DFT results

Formula, System, Theory, Remark, Total kinetic energy of the atoms remaining at the end of the 420 fs trajectory [eV], ΔPE at the last time step (420 fs) [eV], Energy lost to the surrounding solid (modeled as damping) by the end of the simulation at 420 fs [eV]
"hydroxylated monoclinic HfO2(-111), with 2.3 terminal OH, 2.3 bridging OH and 2.3 H2O per nm²", "one impact of a neutral 50 eV Ar atom, incident along the normal, aimed at a point 0.1 Å from the highest Hf atom, on a line that passes 1.78 Å from O 1.0 Å below the top and 0.10 Å from Hf 2.1 Å below the top, slab at 0 K", r2SCAN molecular dynamics, "the pseudopotentials make the closest collision's repulsion too high; the total energy wasn't well conserved; one trajectory, not a mean", 8.75, 12.55, 8.90